{"compound": "Co4NiSi5", "space_group": "P4/m", "method": "HISS", "remark": "doubtful", "volume [Å³/atom]": 10.4}
{"compound": "Pb4SnSe5", "space_group": "R-3m", "system": "at 4.5 GPa", "method": "HSE06", "volume [Å³/atom]": 26.8}